Calculated properties

Crystal, Symmetry, System, Method, Remark, Result
tetragonal NiPdPt₆, P4/mmm, "neutral palladium on the platinum site (next to 4 Pd and 8 Pt), 32 atoms/cell", BEEF-vdW, -, density of states within about 0.4 eV of the Fermi level 1.445 states/eV per atom; spin polarisation near the Fermi level -20.26 %; net spin moment of the cell 7.223 μB; largest spin moment on one atom 0.789 μB
orthorhombic PbBa₂F₆, Immm, -, N12, -, hole mass (harmonic mean over directions) 3.449 m_e
cubic SnZnCa, F4̄3m, "neutral tin vacancy, 24 atoms/cell", r²SCAN, -, density of states within about 0.4 eV of the Fermi level 0.195 states/eV per atom
enargite Cu₃AsS₄, -, "magnesium atom occupying an arsenic lattice site, 25% Mg-doped", LDA, -, theoretical gap between filled and empty levels 0.000 eV
monoclinic Zr₇C₃N₄, Cm, "boron atom occupying a carbon lattice site (site 2 of 3), sublattice concentration 1/9", r²SCAN, -, lattice constant a 5.698 Å; lattice constant b 3.289 Å; lattice constant c 18.89 Å; mean distance from the doped site to its 6 nearest neighbours 2.342 Å; change in volume per atom 0.575 %
Y8CoIr3Pd2, Pm, -, r²SCAN, -, density of states within about 0.4 eV of the Fermi level 0.508 states/eV per atom; energy of mixing from Y4Ir2Pd and Y4Co2Pd in the R-3m structure 1.777 meV/atom
monoclinic Sn₄AuAg₃Sb₄, Pc, -, GGA-PBEsol, -, density 8.391 g/cm³; mean distance to the nearest neighbour 2.794 Å; lattice constant a 7.191 Å; lattice constant b 7.446 Å; lattice constant c 10.96 Å; β of the conventional cell 91.19 °
MgLa2InN, P4/mmm, -, r²SCAN, -, density of states within about 0.4 eV of the Fermi level 0.353 states/eV per atom
tetragonal Bi₂FeO₆, P4₂/mnm, -, GGA-PBEsol, -, density of states within about 0.4 eV of the Fermi level 0.393 states/eV per atom; spin polarisation near the Fermi level -10.69 %; largest spin moment on one atom 1.723 μB
rhombohedral Zn₂Hg₂Cd₃S₇, R3m, "phosphorus atom occupying a sulfur lattice site (next to 3 Cd and 1 Hg), 3.57% P-doped", GAM, "doubtful: the moment doesn't fit the electron count, so bands are partly filled on this k-mesh", net spin moment of the cell 0.557 μB; largest spin moment on one atom 0.133 μB
orthorhombic PdMg₂Sr, Cmcm, "lanthanum atom occupying a strontium lattice site, sublattice concentration 1/8", PET-OMat-S (machine-learned potential), -, substitution energy -0.15 eV
Sc10FeRu, P-1, -, HSE, -, density of states within about 0.4 eV of the Fermi level 0.762 states/eV per atom; highest zone-centre vibration of the computed cell 277.1 cm⁻¹
trigonal ordered Ga₀.₅Al₀.₅As, P3̄m1, "(112̄0) surface plane, 9.4 Å thick film", r²SCAN+rVV10+SOC, doubtful: the cell's symmetry or starting geometry may have kept it from a lower structure, work function 5.39 eV
trigonal Mn₂N, P3̄1m, -, PBEsol+DMFT, -, largest lasting moment of a d shell in the paramagnet 1.667 μB; largest instantaneous moment of a d shell 2.547 μB
orthorhombic Sn₃AuPd₄Ba₂, C222, "aluminum atom occupying a tin lattice site (5-fold site), sublattice concentration 1/9", PET-OMat-S (machine-learned potential), -, substitution energy -0.07 eV
trigonal ZrLaSbO₆, P312, "nitrogen atom occupying an oxygen lattice site, 16.7% N-doped", PBEsol+SOC, -, "net spin moment of the cell 1 μB; largest spin moment on one atom 0.544 μB; largest orbital moment on one atom, in size 0.000 μB"